Simulation summary

compound, space group, system, method, result
Ge2 Ir1 Tb1, #71, Mössbauer signal from 193Ir nuclei, r2SCAN, Ir quadrupole splitting -2.61 mm/s; electric field gradient V_zz at Ir -15.5 ×10²¹ V/m²; EFG asymmetry (Ir) 0.76
In2 Mn1 S2 Se2, #5, -, r2SCAN+rVV10, r.m.s. amplitude of vibration of manganese parallel to the a axis at 298 K 0.118 Å; rms vibrational amplitude of Mn in the b direction at 298 K 0.133 Å; Mn c-axis RMS displacement at 298 K 0.126 Å; r.m.s. amplitude of vibration of indium parallel to the a axis at 298 K 0.119 Å; rms vibrational amplitude of In in the b direction at 298 K 0.117 Å; In c-axis RMS displacement at 298 K 0.123 Å